Compound	Symmetry	Theory	Result
tetragonal Sr₅As₂OS	P4/mmm, #123	r2SCAN+rVV10	size of the O NMR quadrupolar coupling CQ 3.01 MHz; position of the highest-frequency peak in the oxygen NQR spectrum 0.903 MHz; electric field gradient (EFG) Vzz at sulfur nuclei -5.36 ×10²¹ V/m²; electric field gradient asymmetry η at the sulfur nucleus 0.00; size of the S NMR quadrupolar coupling CQ 8.99 MHz; position of the highest-frequency peak in the sulfur NQR spectrum 4.50 MHz
trigonal KNaRhF₆	P312, #149	r²SCAN	size of the Na NMR quadrupolar coupling CQ 1.78 MHz; position of the highest-frequency peak in the sodium NQR spectrum 0.888 MHz; electric field gradient (EFG) Vzz at rhodium nuclei 23.6 ×10²¹ V/m²; electric field gradient asymmetry η at the rhodium nucleus 0.00; electric field gradient (EFG) Vzz at fluorine nuclei 16.5 ×10²¹ V/m²; electric field gradient asymmetry η at the fluorine nucleus 0.25
tetragonal Ca₂Ni₃ZnSi₄	P4̄m2, #115	r²SCAN	size of the Zn NMR quadrupolar coupling CQ 1.82 MHz; position of the highest-frequency peak in the zinc NQR spectrum 0.546 MHz
C13H10BrNO2	P-1	r2SCAN+rVV10	size of the Br NMR quadrupolar coupling CQ 551 MHz; position of the highest-frequency peak in the bromine NQR spectrum 275 MHz
trigonal Ba₃SrGe₂O₈	P3̄m1, #164	r²SCAN	size of the Ge NMR quadrupolar coupling CQ 23.2 MHz; position of the highest-frequency peak in the germanium NQR spectrum 3.87 MHz
monoclinic TiPtCu₂Zn	P2₁/m, #11	r²SCAN	size of the Zn NMR quadrupolar coupling CQ 5.59 MHz; position of the highest-frequency peak in the zinc NQR spectrum 1.66 MHz
hexagonal La₆NiSb₂	P6̄2m, #189	r2SCAN+rVV10	size of the Sb NMR quadrupolar coupling CQ 26.4 MHz; position of the highest-frequency peak in the antimony NQR spectrum 7.35 MHz
tetragonal La₂Au₃InAl₄	P4̄m2, #115	r²SCAN	size of the In NMR quadrupolar coupling CQ 276 MHz; position of the highest-frequency peak in the indium NQR spectrum 46.0 MHz